Simulation summary

Formula & Space group & Theory & Bulk modulus [GPa] \\
\hline
Mg4IrPdIn2 & P-6m2 & GGA-PBEsol & 84 \\
HfRh2Cu & Fm-3m & GGA-PBEsol & 206 \\
Hg3ZnS2Te2 & Pmm2 & Stillinger-Weber (force field) & 58 \\
Ti6Fe4ZnIn & I4/mmm & MACE-MPA-0 (machine-learned potential) & 126 \\
TiIn & P4/mmm & r2SCAN meta-GGA & 107 \\
Ca2Zn2SiGe & P-6m2 & r2SCAN meta-GGA & 58 \\
Mn4AlC & I422 & GGA-PBEsol & 270 \\
ZrNi6Al & P4/mmm & GGA-PBEsol & 198 \\
Zr2SnN & R-3m & GGA-PBEsol & 147 \\
V6Mo3Mn2Cr & Cmmm & GGA-PBEsol & 245 \\
Ba2Ca2IBr7 & Cm & rVV10 & 14 \\
Zr2Ti2AsSb & I4mm & GGA-PBEsol & 136 \\
MgZrRuRh & F-43m & GGA-PBEsol & 167 \\
CaHOAt & C2/m & HSE03 & 21 \\
ThOHI & R-3m & vdW-DF2 & 37 \\
Ti6Nb4CoPd & I4/mmm & MACE-MPA-0 (machine-learned potential) & 138 \\